Calculated properties

formula; space group; functional; density of electronic states g(E) within roughly 0.4 eV on either side of the Fermi level [states/eV per atom]
hafnium tungsten niobium carbide HfWNbC3; P3m1, trigonal; DFT (PBEsol); 0.344